r2SCAN run on In4Al2As5Sb [Cm], neutral As vacancy (site 4 of 5), 36-atom cell finished: avg. 1NN radial relaxation around the defect (+ outward, − inward) = -0.200 angstrom, largest host-atom relaxation distance = 0.444 angstrom
PBEsol run on K4PtGeF12 [P-3m1, trigonal], neutral potassium vacancy (site 2 of 2), calculated in a cell of 36 atoms finished: avg. 1NN radial relaxation around the defect (+ outward, − inward) = 0.053 angstrom, largest host-atom relaxation distance = 0.212 angstrom